Calculations on the ligand transfer F* + TiBr4 → Br* + TiFBr3, which hands Br to a top La atom (originally bonded to 9 F) on LaF3 (0001) (simulation cell with a 1.33 nm² cross-section parallel to the surface) with r2SCAN+rVV10 (remark: other bonds change too) yield a length of the new Br-La bond in the product of 3.08 Å.